DFT results

At the r2SCAN level, NbS(10-11) in P-6m2 shows a surface energy of 1.14 J m⁻².

At the r²SCAN+rVV10 level, Ru4Fe2Y3(11-1) in P-1 shows a surface energy of 2.14 J m⁻².

According to HSE06, ZnBa2TeO6 in R-3m has a theoretical direct gap Eg^dir of 3.95 eV.

Experimentally, CuGaSe1.5S0.5 (alloy, I-42d) has an optical gap of 1.67 eV (absorption). At the HSE06 level, ordered CuGaSe1.5S0.5 in C2 shows a theoretical band gap of 1.54 eV.

According to r2SCAN, Rh2MgY2 in P4/mbm has an average volume per atom of 21.1 Å³/atom.

At the r²SCAN+D4 level, Cd2TeCl3 in P21/c shows a formation energy per atom of -1.09 eV/atom.

According to PBEsol, Co4GaGe3 in R3 has an average surface energy of the equilibrium crystal shape of 1.751 J m⁻², an equilibrium morphology flatness of 1, an elongation of the equilibrium morphology of 1, a Wadell sphericity of the Wulff polyhedron of 0.96 and an E_f of a 5 nm nanoparticle of -0.140 eV/atom.

At the r2SCAN level, Sn4Ti8ON3 in P-3m1 shows a bulk modulus B0 of 135 GPa.